Compound	Space group	Case	Functional	Volume per atom [Å^3/atom]
Rb$_{6}$TeSe$_{5}$	P31m, #157	-	LDA	35.9
Ca$_{2}$GeSiN$_{4}$	I$\bar{4}$, #82	-	r2SCAN	12.6
Zn$_{4}$Ga$_{2}$MgAl	C2/m, #12	2:2 superlattice	MACE-MPA-0 (machine-learned potential)	17.0
Hf3Nb3Sn2	R32	1 + 1 superlattice	HSE06	20.1
Ti$_{4}$GeB$_{2}$P	P$\bar{6}$m2, #187	-	PET-OMat-S (machine-learned potential)	14.0
TaNbPd$_{2}$	Pccm, #49	2:2 superlattice	PET-MAD-S 1.6 (machine-learned potential)	16.5
InSn	P4/mmm, #123	1:1 superlattice	r2SCAN-L	27.3
Ag$_{2}$AlGaO$_{4}$	P$\bar{6}$m2, #187	2:2 superlattice	r2SCAN	11.5